Calculated properties

According to Stillinger-Weber (force field), ordered HgS₀.₅Se₀.₅ (P4̄m2) (uniaxially strained by -0.5% along [001]) has a frequency of the lowest Γ-point optical mode (negative values denote imaginary frequencies) of 69.81 1/cm.

At the PBE level, GaInNSb (P3m1) shows a frequency of the lowest Γ-point optical mode (negative values denote imaginary frequencies) of 54.88 1/cm.

At the PBE level, ZB gallium arsenide (+6.75% shear deformation between [110] and [001]) shows a frequency of the lowest Γ-point optical mode (negative values denote imaginary frequencies) of 240.8 1/cm.

According to PBE+D3(BJ), Al₂NP (R3m) (uniaxially strained by -0.5% along [112̄0]) has a frequency of the lowest Γ-point optical mode (negative values denote imaginary frequencies) of 149.2 1/cm.

According to MACE-MPA-0 (machine-learned potential), As₂Pd₃Zn₃ (Pmm2) has a frequency of the lowest Γ-point optical mode (negative values denote imaginary frequencies) of -28.38 1/cm.

According to PBEsol, rutile-type vanadium(II) fluoride (biaxial ε∥ = -0.5%, (001) plane) has a frequency of the lowest Γ-point optical mode (negative values denote imaginary frequencies) of 30.66 1/cm.

At the MACE-MPA-0 (machine-learned potential) level, ordered Sn₀.₅Si₀.₅O₂ (Cmmm) shows a frequency of the lowest Γ-point optical mode (negative values denote imaginary frequencies) of 145.3 1/cm.

According to PET-OMAD-S (machine-learned potential), Ga₃InNSb₃ (R3m) has a frequency of the lowest Γ-point optical mode (negative values denote imaginary frequencies) of 47.26 1/cm.

At the PBE+D3(BJ) level, MgO₄Sn₃ (Amm2) shows a frequency of the lowest Γ-point optical mode (negative values denote imaginary frequencies) of 76.94 1/cm and an orientationally averaged electronic relative permittivity εr,∞ of 6.446.

According to MACE-MPA-0+D3(BJ) (machine-learned potential), ordered AlP₀.₂₅Sb₀.₇₅ (Pmm2) (biaxial ε∥ = -1%, (001) plane) has a frequency of the lowest Γ-point optical mode (negative values denote imaginary frequencies) of 61.75 1/cm.

According to MACE-MPA-0 (machine-learned potential), ordered InP₀.₅As₀.₅ (R3̄m) has a frequency of the lowest Γ-point optical mode (negative values denote imaginary frequencies) of 61.62 1/cm.

According to SevenNet-0 (machine-learned potential), Ag₂CO₇SiSn (P2₁/m) has a frequency of the lowest Γ-point optical mode (negative values denote imaginary frequencies) of 21.38 1/cm.